crystal & space group & system & functional & remark & energy change ΔE on forming the pair from isolated defects [eV] \\
\hline
GdTi7C8 & P4/mmm & far pair & PET-OMat-S (machine-learned potential) & - & 0.095 \\
Ru4BeSn7 & Imma & far pair & HSE12s & doubtful: it includes the strain energy of another functional's geometry & -0.198 \\
La5ZrZn6Sn6 & P31m & close pair & HSE & doubtful: it includes the strain energy of another functional's geometry & -0.542 \\
Mg4Sc4Sn4PN11 & P1 & middle pair & r²SCAN & doubtful: the reference from which the result counts may be unsound & -0.200 \\
Ba$_{7}$LaBi$_{2}$Se$_{4}$ & Pm & pair in the close arrangement & PET-OMAD-S (machine-learned potential) & - & -0.317 \\
Mg$_{5}$PbGe$_{6}$O$_{18}$ & P1 & pair in the close arrangement & LDA & doubtful: it includes the strain energy of another functional's geometry & -0.717 \\
Cs$_{6}$Na$_{3}$Ir$_{3}$O$_{2}$Cl$_{16}$ & P$\bar{1}$ & well-separated dopants & PET-OMat-S (machine-learned potential) & - & -0.036 \\
K$_{8}$CaSe$_{9}$ & P1 & pair in the close arrangement & PET-MAD-S 1.6 (machine-learned potential) & - & 0.650 \\
MgCd5Zn6S9Se3 & Cm & close pair & r²SCAN & - & 0.019 \\
Sn$_{3}$Bi$_{12}$S$_{19}$Cl$_{2}$ & Cm & pair in the close arrangement & LAK & doubtful: it includes the strain energy of another functional's geometry & 0.156 \\
Ga$_{6}$Al$_{9}$As$_{2}$P$_{10}$Sb$_{3}$ & C2 & intermediate pair & r2SCAN50 & doubtful: it includes the strain energy of another functional's geometry & 0.027 \\
Hf2W10Mo9C21 & P31m & close pair & PET-MAD-S 1.6 (machine-learned potential) & - & 0.329 \\